We ran DFT-r2SCAN on a Zn atom (bonded to 4 O; to 5 O without the defect; 2.58 Å from the defect) at an O vacancy (charge +2; the missing O was bonded to 1 In and 3 Zn; nearest metals Zn at 2.0 Å, Zn at 2.1 Å, In at 2.3 Å, Zn at 2.6 Å and In at 3.2 Å) in InGaZnO4 with an amorphous structure (remark: such values missed their lab check; a learned potential made the glass) and found that its quadrupole coupling C_Q of ⁶⁷Zn is -15.1 MHz and its field-gradient asymmetry η is 0.49.